Formula, Space group, System, Functional, Lowest zone-centre optic mode frequency (negative when imaginary) [1/cm]
tetragonal Li2MgZnBi2, P-4m2, lattice parameters set to Li2MgZnSb2 values, DFT (LDA), 33.88